1. MnCo2PdNi4 in P-4m2, tetragonal: DFT (PBEsol) calculated density 9.542 g/cc, average nearest-neighbor distance 2.486 Å, a-axis length 3.546 Å, cell length c 7.114 Å, mean Mn-site bond distance (CN = 12) 2.491 Å
2. TaNi5 in P-62m, hexagonal: SevenNet-l3i5 (machine-learned potential) elastic stiffness constant C44 50.81 GPa, Poisson's ratio from the Hill-averaged bulk and shear moduli 0.371, longitudinal sound velocity vl (polycrystalline) 4.941 km/s, polycrystalline shear wave velocity 2.235 km/s, elastic Debye temperature θD 329.9 K
3. Ta2MnAu9 in P4/mmm, tetragonal: DFT (r2SCAN) computed band gap 0.00 eV
4. TaZn7 in Fm-3m, cubic, +3% uniaxial deformation along [111]: SCAN DOS within ~0.2 eV of EF 0.250 states/eV per atom
5. Rb2Na2Cu2SbP in Pm, monoclinic: hybrid DFT (HSE06) strong-absorption onset (α = 10 μm⁻¹) 1.998 eV, 589 nm reflectivity 30.51 %, index of refraction n for 589 nm light 3.354, extinction coefficient at 589 nm 0.592, index of refraction n for 193 nm light 1.219, extinction coefficient at 193 nm 1.765
6. AlSiSb in P3m1, trigonal, +1.5% equibiaxial strain in (11-20): MACE-MPA-0 (machine-learned potential) atomic volume 27.1 Å^3/atom
7. HfTi2Cr2N5 in R3m, rhombohedral, -3.6% equibiaxial strain in (10-10): SevenNet-0 (machine-learned potential) energy relative to the unstrained structure 19.79 meV atom⁻¹, ⟨σ∥⟩ (tension positive) -9.179 GPa
8. ScMoFe in Imma, orthorhombic: DFT (PBEsol) DOS within ~0.2 eV of EF 0.835 states/eV per atom, spin polarization near EF -13.83 %, maximum local spin moment 0.975 μB
9. CdHg3STe3 in Amm2, orthorhombic, +2% biaxial (001) strain at constant perpendicular cell length: MACE-MPA-0 (machine-learned potential) energy relative to the unstrained structure 6.297 meV atom⁻¹, ⟨σ∥⟩ (tension positive) 1.420 GPa
10. ZrGa6 in Fm-3m: OFR2 formation enthalpy -0.21 eV/atom
11. moganite (silica) in C2/c, monoclinic, +1.6% equibiaxial strain in (010): HSE06+BSE Eb (lowest direct exciton) 1.161 eV, refractive index at 589 nm including excitonic effects 1.590 [measured: unstrained SiO2 (quartz, P3121): refractive index = 1.544 (at 589 nm, birefringent); unstrained SiO2 (α-quartz, P3121): exciton binding energy = 0.6 eV (single crystal, approximate, absorption edge minus first exciton peak)]
12. BaCa3S4 in Cmmm, orthorhombic: DFT (PBEsol) polycrystalline shear wave velocity 3.307 km/s, elastic Debye temperature θD 373.9 K
13. ilmenite-type ZnTiO3 in R-3, R-3 order with 25% unlike pairs: DD-RSH-CAM computed band gap 5.98 eV [measured: ZnTiO3 (R-3): band gap = 3.06 eV]
14. CsHAs2MoO9 in P21/c: DFT (PBEsol) Voigt–Reuss–Hill shear modulus 9.31 GPa, polycrystalline Young's modulus (Hill) 23.47 GPa, Poisson's ratio from the Hill-averaged bulk and shear moduli 0.261, longitudinal sound velocity vl (polycrystalline) 2.786 km/s, polycrystalline shear wave velocity 1.584 km/s, elastic Debye temperature θD 204.9 K
15. BaAl2Zr2O8 in P-3: HSE06+BSE Eb (lowest direct exciton) 0.971 eV, refractive index at 589 nm including excitonic effects 1.806
16. RhAuCu4 in Pmmm, orthorhombic: DFT (r2SCAN) a-axis length 2.763 Å, lattice parameter b 3.390 Å, cell length c 8.325 Å, calculated density 11.80 g/cc, average nearest-neighbor distance 2.558 Å, min. Au–1NN distance 2.670 Å
17. CdTe2O5 in C2/c, monoclinic: DFT (PBEsol) mean Cd-site bond distance (CN = 6) 2.292 Å
18. Ir7Ni3 in C2/m, monoclinic, +0.75% equibiaxial strain in (001): BEEF-vdW DOS within ~0.2 eV of EF 1.445 states/eV per atom, spin polarization near EF 1.16 %, maximum local spin moment 0.467 μB
19. C2N4O4Te3 in C2/c, monoclinic, +1.2% uniaxial deformation along [010]: HSE06+D3 a-axis length 14.31 Å, lattice parameter b 9.251 Å, cell length c 9.166 Å, calculated density 3.538 g/cc, average nearest-neighbor distance 1.506 Å, min. O–1NN distance 1.225 Å
20. MgZn5Se6 in P3m1, trigonal: DFT (PBEsol) elastic Debye temperature θD 263.6 K
21. In3GaAl3P7 in R3m, -1% biaxial strain in the (0001) plane: hybrid DFT (HSE06) computed min. direct gap 2.115 eV, energy relative to the unstrained structure 2.589 meV atom⁻¹, ⟨σ∥⟩ (tension positive) -1.804 GPa
22. BaCaZr2O6 in P4/mmm, tetragonal: SevenNet-0 (machine-learned potential) formation enthalpy -3.18 eV/atom
23. Ti4PtAl5 in P4/mmm, tetragonal: hybrid DFT (HSE06) DOS within ~0.2 eV of EF 0.402 states/eV per atom
24. C7H7Cl2CuN7 in P-1, triclinic, at a pressure of 3 GPa: HSE06+D3(BJ) computed band gap 2.78 eV
25. HCoOCl in P6_3mc, hexagonal, parallel spin configuration: hybrid DFT (HSE06) computed band gap 3.74 eV
26. ReSSe in Cm: rev-vdW-DF2 atomic volume 19.1 Å^3/atom
27. Hf2RuPdP2 in Cm: hybrid DFT (HSE06) calculated density 9.969 g/cc, average nearest-neighbor distance 2.528 Å
28. Ga2AlBP3Sb in P3m1, +1.5% biaxial strain in the (0001) plane, other dimensions held: PET-MAD-S 1.6 (machine-learned potential) energy relative to the unstrained structure 4.842 meV atom⁻¹, ⟨σ∥⟩ (tension positive) 2.516 GPa
29. GaAlAs2 in P3m1, trigonal, cell parameters taken from InAlAs2: DFT (PBEsol) computed min. direct gap 0.146 eV
30. HfMnRhGe in F-43m, cubic: DFT (r2SCAN) directionally averaged hole effective mass (harmonic mean) 0.252 m_e, Voigt–Reuss–Hill shear modulus 95.36 GPa, polycrystalline Young's modulus (Hill) 247.9 GPa, elastic stiffness constant C11 342.5 GPa, elastic stiffness constant C12 138.7 GPa
31. In2GaSb3 in C2/c, monoclinic: PET-MAD-S 1.6 (machine-learned potential) Voigt–Reuss–Hill shear modulus 24.49 GPa, polycrystalline Young's modulus (Hill) 63.61 GPa, highest zone-center phonon frequency of the computed cell 145.0 1/cm, Poisson's ratio from the Hill-averaged bulk and shear moduli 0.298, longitudinal sound velocity vl (polycrystalline) 3.510 km/s, polycrystalline shear wave velocity 1.881 km/s
32. Ti2V2C3 in R3m: WC DOS within ~0.2 eV of EF 0.503 states/eV per atom